DFT results

Formula  Space group  System  Functional  Remark  Result
reaction InCl2(OCH2CF3)(g) + e⁻ → InCl(OCH2CF3)⁺(g) + Cl(g) + 2e⁻  -  -  B2GP-PLYP-D3(BJ)//ωB97X-D3(BJ)  not checked against measurements  thermodynamic energy threshold E_thr at 0 K 11.39 eV
InGaZnO4 (amorphous, quench rate = 270 K/ps)  -  O atom (bonded to 1 Ga and 3 Zn; 2.56 Å from the defect) at an O vacancy (charge +2; the missing O was bonded to 1 In, 1 Ga and 1 Zn; nearest metals Zn at 1.7 Å, In at 2.1 Å, Ga at 2.9 Å, Zn at 3.2 Å and Zn at 3.5 Å)  r2SCAN  not checked against measurements; a learned potential made the glass; includes a lasting rearrangement of the glass; without the cell's charged background, about 0.2 eV higher per unit of positive charge; with the core hole its sign may differ  O 1s BE shift (initial state only) vs. mean O BE of the defect-free film 0.61 eV; O 1s binding energy shift without final-state effects, relative to the same atom in the absence of the defect 0.71 eV
Lu-doped wurtzite Al0.75Sc0.25N with Lu on 2.08% of cation sites  -  zero pressure, one Al35Sc12LuN48 SQS  r2SCAN+rVV10  -  longitudinal sound velocity v33^D 9.05 km s⁻¹
the aqueous cleavage of the Ge-Si bond of Ge(SiH3)(OH)2-SiH3 (a cluster model of SiGe) by water (helped by NH3)  -  3 further explicit waters, etchant at 1 mol/L, an alternative to the lowest path found, direct path with no adduct  ωB97M-V/C-PCM//B3LYP-D4  this method missed its lab check; ωB97M-V's barriers for Ge and SiGe are far above those from measured etch rates  activation free energy at 25 °C (largest rise from the reactants or any earlier minimum) 110.4 kJ mol⁻¹
wz-AlN  -  (0001) film with εxx = εyy = 0% in the film plane, single domain  LDA  not checked against measurements  clamped-film piezoelectric coefficient d33,f along the film normal 4.44 pm/V
ordered Hf0.5Zr0.5O2  No. 7  V_O center, polar orthorhombic phase, Hf and Zr in alternate (001) planes, charge -1, spin 1/2, on the O site with 2 Hf and 2 Zr at a mean 2.19 Å, about C1 symmetry, nucleus: Zr with 6 O at 2.10 to 2.42 Å, with the most spin  DD-PBE0 on HSE06 geometries  hardly checked against measurements for such a metal; much of the isotropic part may be the PAW potential's error; the isotropic part is numerically unsure by about 3 MHz; the orbital term is left out, and may be large; the isotropic part lacks core polarization  ⁹¹Zr Fermi contact term A_iso 34.8 MHz
ionizing electron–FNO2 collision yielding a FNO cation made of loosely bound fragments, neutral O and 2 free electrons in the gas phase  -  -  ωB97M-V//ωB97X-D3(BJ)  not checked against measurements  thermodynamic energy threshold E_thr at 0 K 14.72 eV
amorphous form of Ga2O3  -  O atom (bonded to 3 Ga; 2.95 Å from the defect) at interstitial H (charge -1; as H on metal; nearest metals Ga at 1.5 Å, Ga at 3.0 Å, Ga at 3.1 Å, Ga at 3.1 Å and Ga at 3.2 Å)  LAK on r2SCAN geometries  such values missed their lab check; a learned potential made the glass; usually not the lowest form at this charge  C_Q (e²qQ/h) of ¹⁷O 4.41 MHz